## MgBiSbF12 (No. 1)
r2SCAN+rVV10 results
remark: doubtful
hole mass (harmonic mean over directions): 5.316 m_e

## Te2P2S (No. 166)
r2SCAN+D4 results
hole mass (harmonic mean over directions): 0.263 m_e

## La2H2Te2SeS (No. 6)
WC results
remark: doubtful
hole mass (harmonic mean over directions): 0.888 m_e

## MgPbHg2S4 (No. 121)
PBEsol results
hole mass (harmonic mean over directions): 0.771 m_e
shear modulus (Hill average): 6.45 GPa
Young's modulus (Hill average): 18.57 GPa
elastic constant C11: 64.31 GPa
elastic constant C12: 51.25 GPa

## Cu2CdSnSe2S2 (No. 42)
r2SCAN+D3(BJ)+SOC results
remark: doubtful: the gap is so narrow that the bands may be inverted
hole mass (harmonic mean over directions): 0.362 m_e

## YBiS2Se (No. 10)
LDA (VWN) results
remark: doubtful
hole mass (harmonic mean over directions): 0.449 m_e

## Sr2ZnTe2F2 (P-4m2)
r2SCAN+D3(BJ) results
remark: doubtful
hole mass (harmonic mean over directions): 0.819 m_e

## BaCaPH (P63mc)
TASK results
remark: doubtful
hole mass (harmonic mean over directions): 1.934 m_e

## PbHg3S4 (No. 121)
WC results
hole mass (harmonic mean over directions): 1.274 m_e

## MgZnSe2 (Pmn21)
MS1 results
remark: doubtful: it relaxed to a cell whose proportions differ from the given one's by over 8%
hole mass (harmonic mean over directions): 0.436 m_e

## KLiTa2O6 (No. 225)
PBEsol results
remark: doubtful
hole mass (harmonic mean over directions): 1.538 m_e

## MgGe4Se5 (C2/m)
r2SCAN results
hole mass (harmonic mean over directions): 0.090 m_e